WC gives neutral lithium at an interstitial site (Li_i) in ZnRb2Ge [Cmcm, No. 63] (32-atom cell) (remark: doubtful: the moment doesn't fit the electron count, so bands are partly filled on this k-mesh) a M_tot per cell of 0.586 μ_B and a maximum site-projected spin moment of 0.061 μ_B.
DFT-LDA gives Zn3S2Te [Imm2, No. 44] a calculated electronic band gap of 0.89 eV.
MACE-MPA-0 (machine-learned potential) predicts that Li4TaNbV2S8 [Imm2] has a transverse wave speed cT in a polycrystalline solid of 3.094 km s⁻¹ and an elastic-constant Debye temperature TD of 407.8 K.
r2SCAN+SOC predicts that the (100) Cu2ZrSi2 surface [I4/mmm, No. 139] (9.3 Å film) has a work function Φ of 4.73 eV.
DD-RSH-CAM gives neutral antisite zirconium on the scandium sublattice (Zr_Sc) (site 1 of 2) in ZrPbSc2O6 [R3, No. 146] (70-atom cell) a calculated maximum gap around the Fermi energy of 3.136 eV, a calculated HOMO-LUMO energy gap ΔEHL of 1.922 eV, a M_tot per cell of 1 μ_B and a maximum site-projected spin moment of 0.272 μ_B.
HSE06 hybrid DFT predicts that tin at the palladium position (Sn_Pd) (next to 6 Al and 7 Pd) in Al3Pd5 [Pbam, No. 55] (1 in 20) has an energy of substitution of 2.32 eV.
HSE06 hybrid DFT gives sulfur at the oxygen position (S_O) (next to 1 Si) in tribarium silicate [I4/mcm, No. 140] (1 in 20) a lattice constant a of 7.486 angstrom, a cell length c of 11.19 angstrom, a ⟨dNN⟩ at the dopant site of 2.109 angstrom and a volume change per atom of 4.488 %.
Measurements on KF (Fm-3m) find an ionisation energy of 10.44 eV (photoelectric threshold). HSE06 hybrid DFT gives the (110) surface of KF [Pm-3m] (11.2 Å film) a valence band maximum below the vacuum level of 6.83 eV.
HSE06 hybrid DFT predicts that the (110) GaCoRhNb surface [F-43m, No. 216] (4.3 Å film) has a work function Φ of 4.38 eV.
r2SCAN+SOC predicts that vanadium at the niobium position (14-fold site) in Nb6CP2 [C2/m, No. 12] (1 in 18) has an energy of substitution of 0.55 eV.
PET-MAD-S 1.6 (machine-learned potential) predicts that magnesium at the silver position (Mg_Ag) in Sn2AuCu4Ag [Amm2, No. 38] (1 in 4) has an energy of substitution of -0.41 eV.
TASK gives neutral antisite iridium on the silicon sublattice (Ir_Si) (next to 3 Ir) in Ir2Ca3Si4 [C2/m, No. 12] (27-atom cell) a density of states N(E) averaged over approximately EF ± 0.4 eV of 0.384 states/eV per atom.
r2SCAN meta-GGA predicts that Sn3Ge2Si7 [P3m1, No. 156] has a lattice constant a of 4.077 angstrom and a cell length c of 20.00 angstrom.
GGA-PBEsol predicts that silicon at the aluminum position (Si_Al) in Al4Ga3Sr [P4/mmm, No. 123] (1 in 16) (remark: doubtful) has an energy of substitution of 0.48 eV.
r2SCAN meta-GGA predicts that cadmium at the indium position (Cd_In) (site 1 of 2) in AlIn2As3 [P63mc, No. 186] (1 in 16) has a lattice constant a of 4.193 angstrom, a cell length c of 20.86 angstrom, a ⟨dNN⟩ (dopant site, 4-fold coordination) of 2.618 angstrom and a volume change per atom of -0.202 %.
r2SCAN+D3(BJ) predicts that ordered NbMo0.5W0.5Se4 [Pm, No. 6] has an E_form of -0.82 eV per atom.